Simulation summary

hybrid DFT (HSE06) predicts that Rb2ThPbS4 (space group #10) has a calculated maximum bandgap in the neighbourhood of the Fermi energy of 2.618 eV and a calculated energy gap between occupied and unoccupied states of 2.618 eV.
DFT (PBEsol) predicts that Y at the Mg position in MgB4 (space group #62) (1/8 substitution) has a substitution energy E_sub of -0.9 eV.